Calculated properties

crystal & functional & remark & adsorption energy from the free atom (negative if bound) [eV] \\
\hline
lone Cu adatom on an Pb-doped Cu(111) surface (1/4 of top-layer sites substituted) & RPBE & the same calculation in r2SCAN+rVV10 missed its lab check on metal adatoms; the added element's arrangement is assumed & -2.309 \\
single Ru adatom on Ru(0001) under 3% biaxial compressive strain & r2SCAN+rVV10 & this method missed its lab check on metal adatoms; functionals disagree on its spin & -5.052 \\
isolated Mo adatom on Mo(100) & r2SCAN+rVV10 & this method missed its lab check on metal adatoms; probably depends on the cell's size; the slab's magnetism may be an artefact & -5.583 \\